crystal	symmetry	system	functional	remark	result
LaSr	P-6m2	(11-20)-oriented surface, 9.6 Å slab	GGA-PBEsol	-	mean density of states in a window of roughly ±0.2 eV centred on EF 1.856 states/eV per atom
zinc-blende BP	F-43m	(110) surface, 8.0 Å film	GGA-PBEsol	-	valence band maximum below the vacuum level 5.67 eV
Mo3CrC2N2	P-6m2	(11-20)-oriented surface, 4.2 Å slab	r2SCAN meta-GGA	doubtful: it includes the strain energy of another functional's geometry	surface energy 2.95 J/m^2
Ru2GaAl	P4/mmm	(110) surface, 6.3 Å film	GGA-PBEsol	-	⟨dNN⟩ 2.551 Å; slab thickness d between the centres of the outermost atoms 4.407 Å; closest atom–atom distance 2.531 Å